crystal  system  functional  remark  log10(R_Cu(111)/R_HfO2) for uptake at 150 °C  log10(R_Cu(111)/R_HfO2) for uptake at 250 °C
bare Cu(111) vs. a-HfO2 (6.7 OH/nm²)  initial uptake of (cyclopentadienyl)tris(dimethylamido)hafnium after the inhibitor butanethiol (100 Pa; a layer with a one-molecule gap in each cell wherever it stays), precursor partial pressure 10 Pa  transition-state theory on rev-vdW-DF2//r2SCAN+rVV10 (no better than guessing on published processes)  this method missed its lab check on sticking probabilities; first steps on ideal surfaces, not a film's selectivity; one patch of a glass that a learned potential made; this approach missed its lab check on selectivity; uptake on Cu(111) is rough; uptake on HfO2 is rough  -26.3  -20.4